Simulation summary

With r²SCAN+rVV10, we obtain for a substitutional boron impurity at the nitrogen site ($\mathrm{B_{N}}$) in C1 N1 Zr6 [P$\bar{3}$1c] (1 in every 4 substituted) a density of states within about 0.4 eV of the Fermi level of 0.869 states/eV per atom.

With SCAN, we obtain for Ru5 Ta2 V1 [Pbam] a density of states within about 0.4 eV of the Fermi level of 0.482 states/eV per atom.

With GGA-PBEsol, we obtain for a substitutional cadmium impurity at the indium site ($\mathrm{Cd_{In}}$) in F6 In1 Ni1 [R$\bar{3}$] (1 in every 4 substituted) a density of states within about 0.4 eV of the Fermi level of 0.237 states/eV per atom, a spin polarisation near the Fermi level of 88.27 %, a net spin moment of the cell of 3 μB and a largest spin moment on one atom of 0.760 μB.

Calculations on a substitutional antimony impurity at the arsenic site ($\mathrm{Sb_{As}}$) in Al1 As1 Ga1 N1 [P222$_1$] (1 in every 8 substituted) with DFT-LDA yield a density of states within about 0.4 eV of the Fermi level of 0.166 states/eV per atom.

With r²SCAN+rVV10, we obtain for Sb substituting for S in Pt4SSe6Te [P1] (1 in 4) a density of states within about 0.4 eV of the Fermi level of 0.215 states/eV per atom.

With HSE06 hybrid DFT, we obtain for Au8 Cu2 Mn1 [C2/m] a density of states within about 0.4 eV of the Fermi level of 0.239 states/eV per atom, a spin polarisation near the Fermi level of -2.30 % and a largest spin moment on one atom of 4.493 μB.

Calculations on Ca substituting for Co in D019 MoCo3 [P63/mmc] (1 in 18) with BEEF-vdW yield a density of states within about 0.4 eV of the Fermi level of 0.997 states/eV per atom, a spin polarisation near the Fermi level of -2.87 %, a net spin moment of the cell of 3.854 μB and a largest spin moment on one atom of 0.485 μB.

Calculations on Mn7RuN8 [P4/mmm] (far pair) with r2SCAN meta-GGA (remark: not the ground state) yield a density of states within about 0.4 eV of the Fermi level of 0.466 states/eV per atom, a spin polarisation near the Fermi level of 44.83 %, a net spin moment of the cell of 52.84 μB and a largest spin moment on one atom of 3.528 μB.

With rVV10, we obtain for TaMo3S7Te [P3m1] a density of states within about 0.4 eV of the Fermi level of 0.252 states/eV per atom.

Calculations on Ta4MoSSe9 [R3m] with r²SCAN+D3(BJ)-ATM+SOC yield a density of states within about 0.4 eV of the Fermi level of 0.497 states/eV per atom.

With DFT-LDA, we obtain for a substitutional zinc impurity at the indium site ($\mathrm{Zn_{In}}$) (site 1 of 3) in In6 Rh1 [P4/mmm] (8.33% Zn doping) a density of states within about 0.4 eV of the Fermi level of 0.387 states/eV per atom.

With r²SCAN-L, we obtain for a substitutional lead impurity at the tin site ($\mathrm{Pb_{Sn}}$) in Al4 La2 Pt3 Sn1 [P$\bar{4}$m2] (1 in every 4 substituted) a density of states within about 0.4 eV of the Fermi level of 0.582 states/eV per atom.

Calculations on Au4 Nb1 Ta1 [Cmmm] with HSE06 hybrid DFT yield a density of states within about 0.4 eV of the Fermi level of 0.220 states/eV per atom and an energy of mixing from NbAu2 and TaAu2 in the P6/mmm structure of -6.366 meV/atom.

Calculations on MgYIn [P-62m] with HSE06 hybrid DFT yield a density of states within about 0.4 eV of the Fermi level of 0.204 states/eV per atom.

Calculations on Bi substituting for Sb (8-fold site) in Nb2AlSb3 [P-4m2] (1 in 24) with AM05 yield a density of states within about 0.4 eV of the Fermi level of 0.304 states/eV per atom.

Calculations on V5P3 [P63/mcm] with HSEsol yield a density of states within about 0.4 eV of the Fermi level of 0.572 states/eV per atom.